{"formula": "amorphous In-Ga-Zn oxide (In:Ga:Zn = 5:1:6)", "case": "In atom (bonded to 6 O at 2.08 to 2.46 Å), defect-free, quenched sample 4", "xc": "r2SCAN meta-GGA", "remark": "such values missed their lab check, which had only other elements; a learned potential made the glass", "¹¹⁵In C_Q [MHz]": -164, "electric field gradient asymmetry parameter": 0.53}
{"formula": "otherwise H-covered Si(001) with a (2×1) reconstruction", "case": "reaction Si2H5* → SiH* + SiH4(g) (elimination from an adsorbed fragment; the group's SiH3 leaves with one of its own H atoms) at the two atoms of one dimer (Ge-Si2H5 and Ge-H), 2.36 nm² simulation cell", "xc": "transition-state theory on RPBE//r²SCAN+rVV10", "remark": "not checked against measurements; the products lie above the transition state", "log10 of the rate constant in s⁻¹ from the start of the path at 400 °C": 1.5, "log10 of the rate constant in s⁻¹ from the start of the path at 600 °C": 4.3, "log10 of the rate constant in s⁻¹ from the start of the path at 800 °C": 6.1, "log10 of the rate constant in s⁻¹ from the start of the path at 1000 °C": 7.3}
{"formula": "α-cristobalite SiO2(101) with 4.9 single silanols per nm²", "case": "etch step (*O)SiF3 + HCl(g) → *OH + SiClF3(g) (HCl breaking the last Si-O back bond), 1.63 nm² cell", "xc": "HSE06-D3(BJ)//r²SCAN+rVV10", "remark": "r2SCAN+rVV10 missed its lab check on barriers", "E_act (adsorbed reactants → TS) [eV]": 1.23, "energy of the transition state with respect to the infinitely separated reactants [eV]": 0.82, "reverse barrier from the adsorbed products [eV]": 0.62}
{"formula": "monoclinic HfO2", "case": "C_O defect, O site type: 3 × Hf at mean 2.08 Å, spin polarization 0 μB at q = +4 and 1 μB at q = +3, metastable minimum used for q = +4", "xc": "r2SCAN meta-GGA", "remark": "it has rearranged away from the named sites; such energies were too low in their lab check", "vertical transition energy for radiative electron capture, initial charge state +4 [eV]": 1.74, "E_abs for electron photoemission to the conduction band from q = +3 (vertical) [eV]": 4.25}